First-principles data

tetragonal W2Ta (I4/mmm, No. 139) was studied in PBE, where its basal-plane ρλ equals 9.621 10⁻¹⁶ Ω m² and its ρλ along the c-axis equals 11.37 10⁻¹⁶ Ω m². Within PBEsol, Ti (P6/mmm) is found to have a basal-plane ρλ of 13.15 10⁻¹⁶ Ω m², a ρλ along the c-axis of 14.57 10⁻¹⁶ Ω m² and an energy with respect to the hexagonal close-packed structure of -13.84 meV/atom. body-centered tetragonal indium (at 8 gigapascals) was studied in r2SCAN+rVV10, where its basal-plane ρλ equals 6.285 10⁻¹⁶ Ω m² and its ρλ along the c-axis equals 6.222 10⁻¹⁶ Ω m². Within PBEsol, hexagonal PbTaSe2 (P-6m2, No. 187) is found to have a basal-plane ρλ of 13.85 10⁻¹⁶ Ω m² and a ρλ along the c-axis of 53.94 10⁻¹⁶ Ω m². Within PBE+D3(BJ), trigonal hafnium ditelluride (HfTe2) (P-3m1, No. 164) is found to have a basal-plane ρλ of 25.55 10⁻¹⁶ Ω m² and a ρλ along the c-axis of 77.31 10⁻¹⁶ Ω m². rhombohedral Ca2P (R-3m, No. 166) was studied in PBE+D3(BJ), where its basal-plane ρλ equals 30.63 10⁻¹⁶ Ω m² and its ρλ along the c-axis equals 34.05 10⁻¹⁶ Ω m². Within PBEsol, trigonal NiMo2 (P-3m1, No. 164) (lattice parameters set to Ru2Ni values) is found to have a basal-plane ρλ of 4.309 10⁻¹⁶ Ω m² and a ρλ along the c-axis of 14.37 10⁻¹⁶ Ω m². trigonal MoHfC (P3m1, No. 156) was studied in PBE, where its basal-plane ρλ equals 19.75 10⁻¹⁶ Ω m² and its ρλ along the c-axis equals 24.62 10⁻¹⁶ Ω m². Within PBEsol, alpha-Zr (P63/mmc) is found to have a basal-plane ρλ of 14.81 10⁻¹⁶ Ω m² and a ρλ along the c-axis of 9.388 10⁻¹⁶ Ω m². AlWCN (P3m1) was studied in PBEsol, where its basal-plane ρλ equals 21.76 10⁻¹⁶ Ω m² and its ρλ along the c-axis equals 26.10 10⁻¹⁶ Ω m². trigonal SnCoCuBi (P3m1, No. 156) (lattice parameters set to AuCuCoSn values) was studied in PBEsol, where its basal-plane ρλ equals 8.412 10⁻¹⁶ Ω m² and its ρλ along the c-axis equals 21.34 10⁻¹⁶ Ω m². hexagonal CuRh (P6_3/mmc, No. 194) was studied in PBE, where its basal-plane ρλ equals 5.417 10⁻¹⁶ Ω m² and its ρλ along the c-axis equals 7.305 10⁻¹⁶ Ω m². D022 titanium trialuminide (I4/mmm, No. 139) was studied in PBEsol, where its basal-plane ρλ equals 14.09 10⁻¹⁶ Ω m² and its ρλ along the c-axis equals 15.15 10⁻¹⁶ Ω m². Within PBEsol, hexagonal PtLi (P-6m2, No. 187) is found to have a basal-plane ρλ of 7.360 10⁻¹⁶ Ω m² and a ρλ along the c-axis of 32.06 10⁻¹⁶ Ω m². Within PBE, HfNbCN (P3m1) (on the lattice of VNbCN) is found to have a basal-plane ρλ of 25.06 10⁻¹⁶ Ω m² and a ρλ along the c-axis of 14.15 10⁻¹⁶ Ω m². Within PBE, rhombohedral CoPtSe2 (R-3m, No. 166) is found to have a basal-plane ρλ of 11.78 10⁻¹⁶ Ω m² and a ρλ along the c-axis of 14.44 10⁻¹⁶ Ω m².